At the DD-r²SCAN level, tungsten at an interstitial site (Wᵢ) in α-Al₂O₃ (net spin moment: 1 μB for charge -1, 0 μB for charge -2) (remark: one charge is never the lowest (negative U); such values missed their lab check) shows an emission width at 0 K (electron capture at charge -1) of 0.69 eV and an emission width at 0 K (hole capture at charge -2) of 0.70 eV.
According to DFT (r2SCAN), sulfur replacing oxygen (SO) in ordered Hf₀.₅Zr₀.₅O₂ [Pc] (on the O sublattice with 2 Hf and 1 Zr neighbours, average bond length 2.11 Å, total magnetization 1 μB for q = +1 and 0 μB for q = 0) (remark: one charge is never the lowest (negative U); such values missed their lab check) has an emission width at 0 K (electron capture at charge +1) of 0.48 eV.